DFT results

crystal; case; functional; remark; result
amorphous Hf2Si2O5N2; reaction Si-O + H2O → Si-OH + H-O of one molecule with one Si-O bond, at one 1.59 Å bond picked as typical, with the attacked Si bonded to 3 O and 1 N, and the leaving O to 2 Si at an angle of 171° to the bond; r²SCAN+rVV10; "a learned potential made the glass; the attacked bond doesn't fully break"; theoretical supercell band gap at Γ in the product state 3.15 eV
amorphous Zn2SiO4; reaction Zn-O + H2O → Zn-OH + H-O of one molecule with one Zn-O bond, at one 2.07 Å bond picked as typical, with the attacked Zn bonded to 5 O, and the leaving O to 1 Si and 3 Zn at angles of 96°, 117° and 121° to the bond; PBE0-D3(BJ) on r²SCAN+rVV10 geometries; a learned potential made the glass; "theoretical electronic gap of the cell at k = 0 before the gas molecule enters 4.84 eV; theoretical supercell band gap at Γ with the unreacted molecule nearby 4.94 eV; theoretical supercell band gap at Γ in the product state 4.88 eV"
a-Zr2Al2O7; reaction Zr-O + H2O → Zr-OH + H-O of one molecule with one Zr-O bond, at a representative 2.28 Å Zr–O bond, with the attacked Zr coordinated by 8 O, and the leaving O by 2 Al and 2 Zr at 99°, 102° and 135° to that bond; PBE0-D3(BJ) on r²SCAN+rVV10 geometries; "a learned potential made the glass; the highest of 2 saddles; the attacked bond doesn't fully break; a higher saddle may lie on the way"; theoretical Eg (Γ point, TS) 5.88 eV
a-TiO2; reaction Ti-O + H2 → Ti-H + H-O of one molecule with one Ti-O bond, reaction at one typical 2.22 Å bond, where the attacked Ti has 6 O ligands and the departing O binds 4 Ti at 101°, 109° and 141° to that bond; PBE0-D3(BJ) on r²SCAN+rVV10 geometries; a learned potential made the glass; "theoretical electronic gap of the cell at k = 0 before the gas molecule enters 4.97 eV; theoretical supercell band gap at Γ with the unreacted molecule nearby 4.95 eV"
amorphous SiCN:H with a hydrogen content of 21 at.% (simulation cell Si46N32C26H28); reaction Si-N + H2O → Si-OH + H-N of one molecule with one Si-N bond, cleavage of one 1.84 Å bond selected for a low-lying TS, attacked Si coordinated to 1 N and 3 C, departing N to 3 Si at 84° and 132° relative to the cleaved bond; PBE0-D3(BJ) on r²SCAN+rVV10 geometries; "the glass is a bond-switching model; this glass's gap and easiest reactions may be those of defects"; "theoretical electronic gap of the cell at k = 0 before the gas molecule enters 4.65 eV; theoretical supercell band gap at Γ with the unreacted molecule nearby 4.67 eV; theoretical Eg (Γ point, TS) 4.71 eV; theoretical supercell band gap at Γ in the product state 4.72 eV"
amorphous SiCN:H with a hydrogen content of 39 at.% (simulation cell Si36N22C28H54); reaction Si-N + HF → Si-F + H-N of one molecule with one Si-N bond, one site selected as typical, initial bond length 1.73 Å, attacked Si linked to 1 H and 3 N, leaving-group N to 3 Si at 100° and 131° to the bond being broken; PBE0-D3(BJ) on r²SCAN+rVV10 geometries; the glass is a bond-switching model; "theoretical electronic gap of the cell at k = 0 before the gas molecule enters 5.67 eV; theoretical supercell band gap at Γ with the unreacted molecule nearby 5.69 eV"
a-Si3N4; reaction Si-N + H2S → Si-SH + H-N of one molecule with one Si-N bond, for one representative 1.65 Å Si–N bond, attacked Si coordinated by 4 N, leaving N by 2 Si, Si–N–Si angle 129°; r²SCAN+rVV10; "a learned potential made the glass; the attacked bond doesn't fully break"; theoretical supercell band gap at Γ in the product state 3.27 eV
a-ZrSiO4; reaction Zr-O + H2O → Zr-OH + H-O of one molecule with one Zr-O bond, at one typical 1.99 Å bond of the attacked ZrO8 unit, leaving O attached to 1 Si and 1 Zr, its other bond at 160° to this one; PBE0-D3(BJ) on r²SCAN+rVV10 geometries; "a learned potential made the glass; the attacked bond doesn't fully break"; theoretical supercell band gap at Γ in the product state 5.94 eV